crystal  case  functional  remark  chemical shift of the O K absorption edge onset vs. the same atom with the defect absent [eV]  shift of the intensity-weighted mean energy of the O K-edge absorption vs. the same atom with the defect absent [eV]
InGaZnO$_4$ (amorphous, quench rate = 3 K/ps)  O atom (of a hydroxyl; neighbours Zn at 2.02 Å (which has 4 O), Ga at 2.16 Å (5 O), In at 2.32 Å (6 O); H at 0.991 Å; 0.99 Å from the defect) at interstitial H (charge +1; as a hydroxyl; nearest metals Zn at 2.4 Å, Zn at 2.5 Å, In at 2.6 Å, Ga at 2.9 Å and In at 3.0 Å)  r²SCAN with half a core hole  such values missed their lab check; a learned potential made the glass; includes a lasting rearrangement of the glass  1.70  1.33